According to HSE06-D3(BJ)//r2SCAN+rVV10, the etch step (*O)3Si(NH2) + HF(g) + H2O(g) → (*O)2SiF(NH2) + *OH + H2O(g) (HF breaking the Si-O back bond, with H2O as the proton's relay) on OH-terminated SiO2(101) (α-cristobalite, single silanols, 4.9 OH nm⁻²) (A_cell = 1.63 nm²) (remark: not checked against measurements) has a co-adsorption energy of the two reactant molecules (negative if bound) of -1.27 eV, a reaction energy ΔE_r (free reactants → free products) of 0.30 eV, a ΔE_r for the most favorable site identified (isolated reactants → isolated products) of -0.36 eV and a ΔE (separated reactants → adsorbed products) of -0.18 eV.
At the RPBE//r2SCAN+rVV10 level, the etch step (*N)2(*NH)SiCl + HF(g) + HF(g) → (*N)2(*NH)SiF + HCl(g) + HF(g) (HF replacing Cl, with a second HF as the proton's relay) on (0001) face of beta-Si3N4 bearing 6.0 chlorine atoms and 6.0 NH groups per square nanometer (A_cell = 1.50 nm²) (remark: not checked against measurements) shows a co-adsorption energy of the two reactant molecules (negative if bound) of -0.15 eV, a reaction energy ΔE_r (free reactants → free products) of -0.74 eV, a ΔE (separated reactants → adsorbed products) of -0.79 eV and a total desorption energy of the two gaseous products of 0.05 eV.
According to HSE06-D3(BJ)//r2SCAN+rVV10 with a CCSD(T) cluster correction, the etch step (*Si)Si(OH)3 + H2O(g) + H2O(g) → *SiH + H2O(g) + Si(OH)4(g) (H2O breaking the last Si-Si back bond, with a second H2O as the proton's relay; once the site has reacted with 2 H2O) on Si(111), with one H on each top Si atom (1.15 nm² cell) (remark: not checked against measurements) has a co-adsorption energy of the two reactant molecules (negative if bound) of -0.90 eV.
According to rev-vdW-DF2//r2SCAN+rVV10, the etch step (*Ge)(*GeH)(*Si)Si(OH) + HF(g) + HF(g) → (*Ge)(*Si)SiF(OH) + *GeH2 + HF(g) (HF breaking the Si-Ge dimer bond, with a second HF as the proton's relay) on OH/H-terminated Si0.5Ge0.5(100) (OH on Si and H on Ge in each dimer, alternating sides of the row) (initial d(Si–O) = 1.66 Å, d(Si–Si) = 2.36 Å, d(Si–Ge) = 2.40 and 2.46 Å at the reacting Si, 2.46 Å bond cleaved, 1.22 nm² supercell) (remark: not checked against measurements; one random arrangement of the alloy) has a co-adsorption energy of the two reactant molecules (negative if bound) of -1.17 eV, a reaction energy ΔE_r (free reactants → free products) of -1.29 eV, a ΔE_r for the most favorable site identified (isolated reactants → isolated products) of -1.38 eV, a ΔE (separated reactants → adsorbed products) of -1.74 eV and a desorption energy of the gas-phase product of 0.45 eV.
At the RPBE//r2SCAN+rVV10 level, the etch step (*Ge)2(*GeH)GeH + HF(g) + NH3(g) → (*Ge)2(*GeH)GeF + H2(g) + NH3(g) (HF replacing H, with NH3 as the proton's relay) on Ge(100)-(2×1), with one H on each dimer atom (1.28 nm² cell) (remark: not checked against measurements) shows a co-adsorption energy of the two reactant molecules (negative if bound) of -0.17 eV, a reaction energy ΔE_r (free reactants → free products) of -0.32 eV, a ΔE (separated reactants → adsorbed products) of -0.20 eV and a total desorption energy of the two gaseous products of -0.12 eV.